Q: What does HSE give for the (010) surface of Ti3Sn [Cmcm] (10.4 Å film)?
A: The theoretical bandgap energy is 0.00 eV.

Task: estimate the GGA-PBEsol result for rhombohedral Zr<sub>2</sub>Rh<sub>3</sub>Si [#166].
Answer: density of electronic states g(E) within roughly 0.4 eV on either side of the Fermi level 0.705 states/eV per atom